Calculated properties

A substitutional O impurity at the C site (O_C) in Hf2CSn MAX phase (1-in-8 replacement) was studied in r²SCAN, where its unit cell dimension a equals 3.310 angstrom, its lattice constant c equals 14.44 angstrom, its avg. dopant–NN distance (6 neighbors) equals 2.315 angstrom and its relative variation of the volume per atom equals -0.855 %.